First-principles data

At the r²SCAN+rVV10 on rescaled rev-vdW-DF2 geometries level, subsurface interstitial B under the Co/Si-terminated CoSi2(110) surface (1.2 B atoms/nm², most stable site 2.15 to 4.3 Å deep) (remark: the same calculation in rev-vdW-DF2 missed its lab check on pure metals) shows a solution energy of boron with respect to gaseous BH₃ less 3/2 H₂ (exothermic negative) of 0.72 eV and an energy with respect to surface-adsorbed B of 1.02 eV.

At the BEEF-vdW on rescaled rev-vdW-DF2 geometries level, interstitial boron just below the silicon-terminated (021) surface of ZrSi₂ (c shortest, b longest, 1.6 B atoms per nm², ground-state site at depth from 2.58 to 5.16 Å) (remark: the same calculation in rev-vdW-DF2 missed its lab check on pure metals; metastable, as a structure with a displaced host atom lies lower) shows a solution energy of boron with respect to gaseous BH₃ less 3/2 H₂ (exothermic negative) of 0.90 eV and an energy with respect to surface-adsorbed B of 1.49 eV.